Computed values

When the (100) surface of SrNi4P2 (Cmmm) (9.7 Å film) is calculated with HSE06 hybrid DFT, the work function is 4.11 eV.
When orthorhombic V5Cr(100) surface (Cmmm, #65) (8.3 Å film) is calculated with r2SCAN+rVV10, the work function is 4.79 eV.
When tetragonal Hf2RuSi2(100) surface (P4/mbm, #127) (12.5 Å film) is calculated with r2SCAN meta-GGA, the work function is 4.17 eV.
We ran HSE06 hybrid DFT on tetragonal V2Sn(100) surface (I4/mmm, #139) (4.8 Å film) and found that its work function is 3.90 eV.
We ran DFT (PBEsol) on orthorhombic BaZnSn2(001) surface (Cmcm, #63) (9.5 Å film) and found that its work function is 3.62 eV.
We ran r2SCAN meta-GGA on the (100) surface of PdZn3 (I4/mmm) (3.7 Å film) and found that its work function is 4.30 eV.
When monoclinic Sr2Pd2Zn3(110) surface (C2/m, #12) (11.4 Å film) is calculated with HSEsol, the work function is 2.73 eV.
When a (110) film of Cr4Al (about 9 Å thick ({310} on the underlying cubic axes)) is calculated with DFT (PBEsol), the work function is 3.93 eV.